Calculations on orthorhombic NiSiTb (Pnma) with DFT-PBE yield a volume of 17.3 Å³/atom. With r2SCAN+rVV10, we obtain for tetragonal LiMnSb (P4_222) a volume of 22.0 Å³/atom.